formula & space group & case & theory & remark & substitution energy [eV] \\
\hline
Hf2PdCu2 & P4/mbm & Ni substituting for Pd, 1 in 6 & OFR2 & doubtful: it includes the strain energy of another functional's geometry & 1.0 \\
InZn$_2$PN$_4$ & Pmn2$_1$, orthorhombic & Cd dopant on an In site, 1-in-4 replacement & r²SCAN+D3(BJ)-ATM & doubtful: it includes the strain energy of another functional's geometry & 2.0 \\
WOCl4 & I4 & Ta substituting for W, 1 in 5 & SCAN & doubtful: it includes the strain energy of another functional's geometry & -1.1 \\
Sc-Hf-Ru compound Sc$_2$HfRu$_3$ & P$\bar{3}$m1, trigonal & Pd dopant on a Ru site (next to 1 Hf and 7 Sc), 1-in-18 replacement & r²SCAN+rVV10 & - & -1.1 \\